Simulation summary

1. gas-phase dissociative ionization e⁻ + SbEtCl2 → SbCl2⁺ + C2H5 + 2 e⁻: r²SCAN-D4//ωB97X-D3(BJ) (remark: not checked against measurements) thermochemical reaction threshold ΔE(0 K) 10.50 eV
2. gas-phase dissociative ionization e⁻ + SiMe(NHMe) → SiMe⁺ + NHMe + 2 e⁻: ωB97M-V//ωB97X-D3(BJ) (remark: not checked against measurements) thermochemical reaction threshold ΔE(0 K) 11.13 eV
3. gas-phase DEA reaction CH2FI + e⁻ → CH2I⁻ + F: B2GP-PLYP-D3(BJ)//ωB97X-D3(BJ) (remark: not checked against measurements) thermochemical reaction threshold ΔE(0 K) 3.50 eV
4. gas-phase EI fragmentation pathway GeCl3(OH) + e⁻ → GeCl2(OH) + Cl⁺ + 2e⁻: r²SCAN-D4//ωB97X-D3(BJ) (remark: not checked against measurements) thermochemical reaction threshold ΔE(0 K) 16.81 eV
5. gas-phase DI process e⁻ + Pt(OAc) → Pt + OAc⁺ + 2e⁻ accompanied by isomerization of the fragment ion: PBE0-D3(BJ)//ωB97X-D3(BJ) (remark: not checked against measurements; a ground state's spin is unsure) thermochemical reaction threshold ΔE(0 K) 10.71 eV
6. the gas-phase ion-pair formation e⁻ + MoOFCl → MoOF⁺ + Cl⁻ + e⁻: B2GP-PLYP-D3(BJ)//ωB97X-D3(BJ) (remark: not checked against measurements) thermochemical reaction threshold ΔE(0 K) 9.28 eV
7. Pd⁻ + Cl channel of DEA to gaseous PdCl: ωB97M-V//ωB97X-D3(BJ) (remark: not checked against measurements) thermochemical reaction threshold ΔE(0 K) 2.60 eV
8. gas-phase dissociative electron attachment e⁻ + NHtBu → NtBu⁻ + H, parent molecule: tert-butylaminyl radical: r²SCAN-D4//ωB97X-D3(BJ) (remark: not checked against measurements) thermochemical reaction threshold ΔE(0 K) 3.29 eV